compound	space group	system	functional	remark	result
HZO (HfZrO4)	Pc	Si_Hf–Si_Hf, polar orthorhombic phase, Hf and Zr in alternate (001) planes, charge +1, spin 1/2, about C1 symmetry, nucleus: O with 1 Si at 1.75 Å and 2 Zr at 2.18 to 2.32 Å, 2.21 Å from the atom with the most spin	HSE06 hybrid DFT	a lower, rearranged state exists	isotropic ¹⁷O hyperfine coupling a -46.5 MHz; axial ¹⁷O hyperfine coupling b (A∥ = a + 2b) -40.6 MHz; quadrupole coupling eQVzz/h of ¹⁷O -2.95 MHz; field-gradient asymmetry η 0.45; net spin on the atom (in its Voronoi cell) 0.236 electrons; net s spin on the atom (in its PAW sphere) 0.007 electrons
beta-Ga2O3	C2/m	Al on Ga's site next to Zn on Ga's site, charge +1, spin 1, on the Ga site with 4 O at a mean 1.84 Å and the Ga site with 6 O at a mean 2.00 Å, about C1 symmetry, nucleus: O with 1 Ga at 1.92 Å, 1 Al at 1.97 Å and 1 Zn at 2.02 Å, with the most spin	HSE06 hybrid DFT	-	isotropic ¹⁷O hyperfine coupling a -33.0 MHz; axial ¹⁷O hyperfine coupling b (A∥ = a + 2b) -56.2 MHz; quadrupole coupling eQVzz/h of ¹⁷O -9.99 MHz; field-gradient asymmetry η 0.30; net spin on the atom (in its Voronoi cell) 0.718 electrons; net s spin on the atom (in its PAW sphere) 0.013 electrons
monoclinic hafnia	P21/c	Sc_Hf–Lu_Hf, charge -1, spin 1/2, about C1 symmetry, nucleus: O with 2 Hf at 2.03 to 2.12 Å and 1 Sc at 2.06 Å, 2.73 Å from the atom with the most spin	PBEsol on HSE06 geometries	this charge is never the stable one	isotropic ¹⁷O hyperfine coupling a -7.21 MHz; axial ¹⁷O hyperfine coupling b (A∥ = a + 2b) -15.7 MHz; quadrupole coupling eQVzz/h of ¹⁷O -1.66 MHz; net spin on the atom (in its Voronoi cell) 0.102 electrons
α-aluminum oxide	-	Ir_i center, charge +2, spin 1/2, about Ci symmetry, nucleus: O with 4 Al at 1.90 to 2.15 Å and 1 Ir at 2.03 Å, 2.03 Å from the atom with the most spin, mean of 4 alike	DD-PBE0 on HSE06 geometries	-	isotropic ¹⁷O hyperfine coupling a -3.81 MHz; axial ¹⁷O hyperfine coupling b (A∥ = a + 2b) -1.57 MHz; quadrupole coupling eQVzz/h of ¹⁷O -3.98 MHz; net spin on the atom (in its Voronoi cell) 0.004 electrons
monoclinic ZrO2	P21/c	Nb on Zr's site next to Si on Zr's site, charge 0, spin 1/2, about C1 symmetry, nucleus: O with 1 Nb at 2.00 Å and 2 Zr at 2.11 to 2.19 Å, 2.0 Å from the atom with the most spin	HSE06 hybrid DFT	-	isotropic ¹⁷O hyperfine coupling a 3.54 MHz; axial ¹⁷O hyperfine coupling b (A∥ = a + 2b) -4.53 MHz; quadrupole coupling eQVzz/h of ¹⁷O -1.63 MHz; field-gradient asymmetry η 0.08; net spin on the atom (in its Voronoi cell) 0.034 electrons; net p spin on the atom (in its PAW sphere) 0.006 electrons
rock-salt magnesia	-	Au_Mg center, charge +2, spin 1/2, about D4h symmetry, nucleus: O with 5 Mg at 2.08 to 2.13 Å and 1 Au at 2.21 Å, 2.21 Å from the atom with the most spin, mean of 2 alike	r²SCAN on HSE06 geometries	in a test radical the isotropic part was over 25% off the all-electron value	isotropic ¹⁷O hyperfine coupling a -87.3 MHz; axial ¹⁷O hyperfine coupling b (A∥ = a + 2b) -39.1 MHz
α-quartz silicon dioxide	P3221	S_O–C_Si, charge +1, spin 1/2, about C1 symmetry, nucleus: O with 2 Si at 1.61 Å, 3.29 Å from the atom with the most spin	PBEsol on HSE06 geometries	-	isotropic ¹⁷O hyperfine coupling a -6.78 MHz; axial ¹⁷O hyperfine coupling b (A∥ = a + 2b) -2.31 MHz; quadrupole coupling eQVzz/h of ¹⁷O -4.99 MHz; net spin on the atom (in its Voronoi cell) 0.020 electrons
zircon-type hafnium orthosilicate	-	Ti_Hf–Si_Hf, charge +1, spin 1/2, about C1 symmetry, nucleus: O with 1 Si at 1.64 Å and 2 Hf at 2.14 to 2.24 Å, 2.54 Å from the atom with the most spin	HSE06 hybrid DFT	-	isotropic ¹⁷O hyperfine coupling a -16.5 MHz; axial ¹⁷O hyperfine coupling b (A∥ = a + 2b) -15.5 MHz; net spin on the atom (in its Voronoi cell) 0.087 electrons; net s spin on the atom (in its PAW sphere) 0.003 electrons; net p spin on the atom (in its PAW sphere) 0.078 electrons
zircon (ZrSiO4)	-	P_Si–Al_Si, charge +1, spin 1/2, about Cs symmetry, nucleus: O with 1 Si at 1.63 Å and 2 Zr at 2.12 to 2.31 Å, 2.79 Å from the atom with the most spin, mean of 2 alike	HSE06 hybrid DFT	-	isotropic ¹⁷O hyperfine coupling a -5.50 MHz; axial ¹⁷O hyperfine coupling b (A∥ = a + 2b) -5.80 MHz; quadrupole coupling eQVzz/h of ¹⁷O 2.87 MHz; field-gradient asymmetry η 0.87; net spin on the atom (in its Voronoi cell) 0.031 electrons; net s spin on the atom (in its PAW sphere) 0.001 electrons
rutile SnO2	P42/mnm	Ir on Sn's site, charge +2, spin 1/2, about D2h symmetry, nucleus: O with 1 Ir at 1.95 Å and 2 Sn at 2.11 to 2.16 Å, 1.95 Å from the atom with the most spin, mean of 4 alike	HSE06 hybrid DFT	-	isotropic ¹⁷O hyperfine coupling a -11.0 MHz; axial ¹⁷O hyperfine coupling b (A∥ = a + 2b) -18.7 MHz; quadrupole coupling eQVzz/h of ¹⁷O -5.03 MHz; field-gradient asymmetry η 0.77; net spin on the atom (in its Voronoi cell) 0.110 electrons; net s spin on the atom (in its PAW sphere) 0.002 electrons
cubic diamond (carbon)	-	V_C–O_C, charge +1, spin 1/2, about Cs symmetry, nucleus: O with 3 C at 1.54 Å, part of the defect, 2.75 Å from the atom with the most spin	HSE06 hybrid DFT	may be spin-contaminated	isotropic ¹⁷O hyperfine coupling a -1.19 MHz; axial ¹⁷O hyperfine coupling b (A∥ = a + 2b) -1.57 MHz; quadrupole coupling eQVzz/h of ¹⁷O 12.6 MHz; field-gradient asymmetry η 0.00; net spin on the atom (in its Voronoi cell) 0.009 electrons; net p spin on the atom (in its PAW sphere) 0.003 electrons
A-type lanthana	-	V_O–Zr_La, charge +2, spin 1/2, on the O site with 4 La at a mean 2.39 Å, about C3v symmetry, nucleus: O with 6 La at 2.59 to 2.82 Å, 2.59 Å from the atom with the most spin, mean of 3 alike	DD-PBE0 on HSE06 geometries	-	isotropic ¹⁷O hyperfine coupling a -6.15 MHz; axial ¹⁷O hyperfine coupling b (A∥ = a + 2b) -0.83 MHz; quadrupole coupling eQVzz/h of ¹⁷O 0.58 MHz; net spin on the atom (in its Voronoi cell) 0.008 electrons